First-principles data

- Ca3Bi3As2PSe2S in P1: DFT-PBEsol (remark: doubtful) relative permittivity ε_r (electronic contribution, averaged over directions) 14.48, static refractive index n(0) averaged over directions 3.805